{"compound": "AuAlSe2", "space_group": "P21/m", "method": "r²SCAN+rVV10", "volume [Å³/atom]": 25.8}
{"compound": "orthorhombic AuAlS2", "space_group": "Ibam", "method": "HSE06", "calculated least direct gap [eV]": 2.44, "calculated band gap with spin-orbit coupling [eV]": 1.81, "calculated least direct gap with spin-orbit coupling [eV]": 2.19}
{"compound": "monoclinic CuMgScSe3", "space_group": "P21/m", "method": "r2SCAN", "nearest neighbours (Cu–Se) [Å]": 2.40, "nearest neighbours (Sc–Se) [Å]": 2.68, "nearest neighbours (Mg–Se) [Å]": 2.80}
{"compound": "triclinic C22H10Br2F4", "space_group": "P-1", "method": "r²SCAN+rVV10", "bulk modulus [GPa]": 12}
{"compound": "rhombohedral Ca3PdAg8", "space_group": "R3m", "method": "r2SCAN", "interband ε2 (3 eV)": 3.2, "interband ε2 (5 eV)": 4.3}
{"compound": "orthorhombic Tl2HgI2Br2", "space_group": "Ama2", "method": "r²SCAN+rVV10", "mean Bader basin volume (Tl) [Å³]": 31.5, "mean Bader basin volume (Hg) [Å³]": 25.1, "mean Bader basin volume (I) [Å³]": 44.7, "mean Bader basin volume (Br) [Å³]": 35.6}
{"compound": "cubic ordered Ba0.5Ca0.5B6", "space_group": "Fm-3m", "method": "r2SCAN", "nearest neighbours (B–B) [Å]": 1.71, "nearest neighbours (Ba–B) [Å]": 3.10, "nearest neighbours (Ca–B) [Å]": 3.10}
{"compound": "monoclinic Tl3Er2YSe6", "space_group": "C2/m", "method": "r²SCAN+rVV10", "remark": "4f levels left out", "energy above hull [meV/atom]": 0.0, "density [g/cm³]": 7.43, "formation energy with spin-orbit coupling [eV/atom]": -1.570}
{"compound": "monoclinic Ta2VSe2S4", "space_group": "Cm", "method": "r²SCAN+rVV10", "mean Bader charge (Ta) [e]": 1.88, "mean Bader charge (V) [e]": 1.38, "mean Bader charge (Se) [e]": -0.73, "mean Bader charge (S) [e]": -0.92}
{"compound": "orthorhombic Sc5ZrPd6", "space_group": "Immm", "method": "r2SCAN", "plasma frequency [eV]": 5.32, "rms Fermi velocity [×10⁵ m/s]": 5.24, "resistivity times mean free path [×10⁻¹⁶ Ω m²]": 9.84, "lowest plasma frequency [eV]": 4.96, "highest plasma frequency [eV]": 5.54, "resistivity times mean free path along best axis [×10⁻¹⁶ Ω m²]": 9.17}
{"compound": "triclinic RbTiI3", "space_group": "P1", "method": "r²SCAN+U+rVV10", "energy of formation [eV/atom]": -1.30}
{"compound": "monoclinic Ti3Ta2Co2", "space_group": "C2/m", "method": "r2SCAN", "plasma frequency [eV]": 2.71, "rms Fermi velocity [×10⁵ m/s]": 2.70, "resistivity times mean free path [×10⁻¹⁶ Ω m²]": 19.6, "lowest plasma frequency [eV]": 2.08, "highest plasma frequency [eV]": 3.19, "resistivity times mean free path along best axis [×10⁻¹⁶ Ω m²]": 14.9}